DFT results

Crystal, Space group, Case, Theory, Remark, Net magnetic moment [μB/atom]
monoclinic Pd4PtNi5, C2/m, -, PBEsol, -, 0.5
trigonal MnIr3Al2, P-3m1, at 20 GPa, LDA, -, 0.7
triclinic Sr6FeCoC8, P-1, constrained to the Ba6FeCoC8 lattice, HSE06, -, 0.1
trigonal Ba3MnSb2O6, P-3m1, -, r2SCAN, -, 0.4
monoclinic V2FeCo3, C2, -, MS-B86bl, doubtful, 0.8
Sr3Ru2O7, I4/mmm, -2% biaxial strain in the (110) plane, HSE06, -, 0.3
orthorhombic ZrNb3FeN5, Imm2, -, PBEsol, -, 0.2
tetragonal VPd6In, P4/mmm, -, TM, -, 0.1